First-principles data

formula & symmetry & system & functional & remark & result \\
\hline
MgO & - & Sc–B defect pair (Sc_Mg–B_Mg), charge -1, spin 1/2, about Cs symmetry, nucleus: Sc with 6 O at 2.05 to 2.41 Å and 1 B at 2.38 Å, part of the defect, 2.38 Å from the atom with the most spin & hybrid DFT (HSE06) & not checked against measurements & quadrupole coupling eQVzz/h of ⁴⁵Sc -16.0 MHz; field-gradient asymmetry η 0.28 \\
hydroxylated bixbyite Y2O3(111), with 3.1 bridging OH per nm² & - & reaction O-Y(C5H5)2* + H2O → O-Y(C5H5)(OH)* + CpH (co-reactant's ligand exchange; following O-H* + YCp3 → O-Y(C5H5)2* + CpH; the grafted Y is bonded to one O and one OH of the surface), 1.94 nm² cell & RPBE//r2SCAN+rVV10 & r2SCAN+rVV10 missed its lab check on barriers; the barrier may be largely the molecule's release from another site & activation barrier (from the adsorbed state) 0.87 eV; transition-state energy (relative to the separated reactants) 0.33 eV; reverse barrier (from the adsorbed products) 0.48 eV; overall barrier (largest rise from any state to a later one, desorption included) 0.87 eV \\
clean AlN(10-10) surface & - & ordered monolayer of the phosphonic acid C6H7O3P (R-PO(OH)2 → RPO3H* + H*, R = phenyl, H* on a surface anion), 3.24 molecules per nm², 1 per cell & rev-vdW-DF2 & this kind of calculation missed its lab check; such changes were mostly too negative; protons moved, so the layer isn't quite the equation's product & change in work function on coating (the step in the vacuum level, with no band bending) 0.67 eV \\
bulk solid Ga(iPr-guan)3 & - & molecular crystal, space group P-1, 2 formula units per primitive cell, hypothetical packing copied from the In analogue & rev-vdW-DF2 & this method missed its lab check on differences between like compounds; this functional's sublimation energies depend on the pseudopotentials & sublimation enthalpy at 298 K 147.1 kJ/mol \\
the gas-phase dissociative electron attachment e⁻ + NbCl5(PMe3) → NbCl5⁻ + PMe3 & - & - & PBE0-D3(BJ)//ωB97X-D3(BJ) & not checked against measurements & thermochemical threshold energy at 0 K -1.76 eV \\
a-In-Ga-O (cation ratio In:Ga = 1:2) & - & Ga atom (bonded to 5 O; 3.89 Å from the defect) at an O vacancy (charge 0; the missing O was bonded to 1 In and 2 Ga; nearest metals Ga at 1.6 Å, In at 1.7 Å, Ga at 1.9 Å, Ga at 3.0 Å and Ga at 3.4 Å) & DFT (r2SCAN) & not checked against measurements; a learned potential made the glass; with the core hole its sign may differ & initial-state Ga 1s binding-energy shift (relative to its element's mean in the defect-free film) 0.16 eV; initial-state Ga 1s binding-energy shift (relative to the same atom without the defect) 0.37 eV \\
a single Ta adatom on Zr(0001) & - & - & DFT-PBEsol & - & energy change on exchange with a surface atom -1.351 eV \\
monoclinic Ga2O3 & - & Li–C defect pair (Li_Ga–C_O), charge +1, spin 1/2, on the Ga site with 6 O at a mean 2.00 Å and the O site with 4 Ga at a mean 2.01 Å, about Cs symmetry, nucleus: O with 4 Ga at 1.85 to 2.09 Å, 3.87 Å from the atom with the most spin, mean of 2 alike & r2SCAN on HSE06 geometries & this charge is never the stable one & quadrupole coupling eQVzz/h of ¹⁷O -2.72 MHz; net spin on the atom (in its Voronoi cell) 0.006 electrons \\
aqueous-phase reaction between HCl and Hf(OH)3(NHHf(OH)3) producing Hf(OH)3(NH2) and HfCl(OH)3 & - & undissociated molecules at 1 mol/L in pure water, no explicit solvent & ωB97M-V/C-PCM//B3LYP-D4 & checked against only a few measurements & Gibbs energy of reaction at 25 °C -108.8 kJ/mol \\
stibnite (Sb2S3) & - & substitutional Hf on the Sb site, on the 4c site with 5 S neighbours at a mean 2.70 Å & r2SCAN+rVV10 with HSE06 band edges & this method missed its lab check on levels & zero phonon line (hole capture at charge -1) 1.35 eV; relaxation energy (hole capture at charge -1) 0.66 eV; classical barrier to nonradiative capture (hole capture at charge -1) 0.18 eV \\
perovskite-phase SrTiO3 with Bi occupying 4 of the Sr sites and Sc occupying 4 of the Ti sites in 8 formula units & - & one quasi-random cell, stress-free & DFT-PBEsol & not checked against measurements & energy relative to 0.5 perovskite SrTiO3 + 0.5 perovskite BiScO3 90.5 meV per formula unit \\
NbB2 & P6/mmm & Ag migration by the vacancy mechanism, on Nb's site, paired with a vacancy of Nb & RPBE on r2SCAN geometries & not checked against measurements; an upper bound; activation energies built on it missed their lab check & migration barrier (within the (001) plane) 5.32 eV; upper bound on the migration barrier (in all three dimensions) 7.69 eV; top of the highest hop in which the guest moves (above the lowest guest-vacancy pair) 0.36 eV \\